{"compound": "amorphous InGaZnO4 (cooled at 3 K/ps)", "system": "Ga atom (neighbours O at 1.81, 1.88 and 1.93 Å; H at 1.53 Å; nearest metal Zn at 2.77 Å; 1.53 Å from the defect) at an O vacancy holding two H (charge 0; as two H on metals; the missing O was bonded to 2 In and 1 Zn; nearest metals In at 2.0 Å, In at 2.1 Å, Zn at 2.2 Å, Ga at 2.9 Å and Zn at 3.3 Å)", "method": "HSE06 on r²SCAN geometries", "remark": "such values missed their lab check; a learned potential made the glass", "C_Q(⁷¹Ga) [MHz]": -33.7, "quadrupolar asymmetry parameter η_Q": 0.78}